First-principles data

Formula & Symmetry & Method & Remark & Result \\
\hline
Sc3Rh4TiTe4 & P-43m, cubic & r2SCAN & - & bulk modulus 123 GPa \\
Mn2CuGa & P4/mmm, tetragonal & r2SCAN & - & volume 14 Å³/atom \\
Sr2ZnGeS5 & P21/c & r2SCAN+rVV10 & - & net moment 0.0 μB/atom \\
Ga7Ge2 & Pmma, orthorhombic & r2SCAN & - & volume 19 Å³/atom \\
CrNbRuSe6 & R3m & r2SCAN+rVV10 & - & density 6.26 g/cm³; energy above competing phases 81 meV/atom; cohesive energy 4.39 eV/atom; states at Fermi level 0.30 per eV per atom \\
Re4FeAlB2 & P-6m2, hexagonal & r2SCAN & - & energy of formation 0.0 eV/atom \\
YScMnNiIr & Cm, monoclinic & r2SCAN & - & volume 18 Å³/atom \\
CoSn & R-3m, rhombohedral & r2SCAN & the magnetic order is undecided & net moment 0.8 μB/atom \\